Computed values

Q: What does DFT-PBEsol give for TlGaFe₆ in P4/mmm, no. 123 ((001)-plane biaxial strain: -1.5%)?
A: The density of electronic states g(E) within roughly 0.2 eV on either side of the Fermi level is 0.469 states/eV per atom, the spin polarisation near the Fermi level is -42.55 %, the maximum local spin moment is 2.366 Bohr magnetons, the magnetocrystalline anisotropy energy (positive for an easy axis) is 0.077 meV/atom, the magnetocrystalline anisotropy energy density (positive for an easy axis) is 0.985 MJ/m³ and the M_orb for the most magnetic atomic species is 0.063 Bohr magnetons.

Task: estimate the B3PW91 result for lithium barium orthosilicate in I4̄2m, no. 121 ((100)-plane biaxial strain: -2%).
Answer: threshold energy for strong absorption (10 per micrometer) 8.004 eV, optical reflectivity at a wavelength of 589 nm 6.656 %, n(589 nm) 1.695, imaginary refractive index (589 nm) 0.000, n(193 nm) 1.894 and imaginary refractive index (193 nm) 0.000